Calculated properties

r²SCAN+rVV10 predicts that the (10-1) surface of BiIn3S6 (P21/m) has an ionization potential of 6.34 eV.
r²SCAN+rVV10 gives the (101) surface of NaCaAs (P4/nmm) an ionization potential of 3.54 eV.
r²SCAN predicts that the (010) surface of BaMg<sub>2</sub>O<sub>3</sub> (Cmc2<sub>1</sub>) has an ionization potential of 4.30 eV.
r²SCAN+rVV10 gives the (10-10) surface of CaCoOTe (P6<sub>3</sub>mc) an ionization potential of 4.85 eV.
r²SCAN+rVV10 gives the (11-20) surface of ordered ZnTe<sub>0.2</sub>S<sub>0.8</sub> (R3m) an ionization potential of 5.39 eV.
r²SCAN predicts that the (10-10) surface of P2-NaCoO<sub>2</sub> (no spin) has an ionization potential of 3.07 eV.
r²SCAN gives the (001) surface of AgInMo2O8 (C2/c) an ionization potential of 6.47 eV.
r²SCAN+rVV10 predicts that the (001) surface of tetragonal BiOBr has an ionization potential of 7.44 eV. In the lab, BiOBr (P4/nmm) shows an ionisation energy of 5.94 eV (as-prepared powder, UPS).
r²SCAN predicts that the (10-1) surface of ordered Cu<sub>2</sub>Cd<sub>0.6</sub>Zn<sub>0.4</sub>SnS<sub>4</sub> (C2) has an ionization potential of 5.44 eV.
r²SCAN predicts that the (010) surface of Ag<sub>2</sub>FeSnSe<sub>4</sub> (Pmn2<sub>1</sub>) has an ionization potential of 5.07 eV.
r²SCAN gives the (102) surface of SrZnAsF (P4/nmm) an ionization potential of 3.56 eV.
r²SCAN predicts that the (001) surface of MgHg2CdS4 (I-42m) has an ionization potential of 6.16 eV.
r²SCAN gives the (100) surface of MgInGaTe4 (I-4) an ionization potential of 5.60 eV.
r²SCAN predicts that the (10-2) surface of G-La<sub>2</sub>Si<sub>2</sub>O<sub>7</sub> has an ionization potential of 5.16 eV.
r²SCAN gives the (100) surface of orthorhombic ZnGeN2 (Pna21) an ionization potential of 5.61 eV.
r²SCAN gives the (001) surface of Ba<sub>2</sub>Ru<sub>3</sub>O<sub>10</sub> (C2/m) an ionization potential of 5.20 eV.
r²SCAN+rVV10 gives the (100) surface of MgGeTeO6 (P42nm) an ionization potential of 8.25 eV.
r²SCAN predicts that the (010) surface of Sillén-type BaBiO2Br (Cmcm) has an ionization potential of 6.34 eV.
r²SCAN gives the (10-14) surface of MgVO<sub>3</sub> (R-3) an ionization potential of 4.69 eV.
r²SCAN+rVV10 predicts that the (010) surface of CdAlSbTe (Pmn2<sub>1</sub>) has an ionization potential of 5.00 eV.
r²SCAN+rVV10 gives the (001) surface of CrP<sub>2</sub>O<sub>7</sub> (P2<sub>1</sub>) an ionization potential of 8.92 eV.
r²SCAN+rVV10 predicts that the (101) surface of Li<sub>2</sub>HgSiSe<sub>4</sub> (I-42m) has an ionization potential of 5.07 eV.
r²SCAN predicts that the (10-14) surface of NiGe(BO<sub>3</sub>)<sub>2</sub> (R-3) has an ionization potential of 7.14 eV.
r²SCAN predicts that the (110) surface of AgMg<sub>2</sub>AlSe<sub>4</sub> (Pmn2<sub>1</sub>) has an ionization potential of 6.07 eV.